Simulation summary

orthorhombic ReUB4 in Cmmm
functional: PBEsol
DOS within ~0.4 eV of EF: 0.709 states/eV per atom

trigonal Al2CuCo3 in P3m1
functional: EAM (force field)
remark: doubtful: it relaxed to a cell whose proportions differ from the given one's by over 8%
B0: 89 GPa